First-principles data

r²SCAN on HSE06 geometries predicts that an interstitial nickel atom in GaN (charge +2, spin 1, about C3v symmetry, nucleus: Ga with 4 N at 1.84 to 2.06 Å and 1 Ni at 2.29 Å, 2.29 Å from the atom with the most spin, mean of 3 alike) has a quadrupole coupling eQVzz/h of ⁶⁹Ga of -51.7 MHz and a net spin on the atom (in its Voronoi cell) of -0.005 electrons.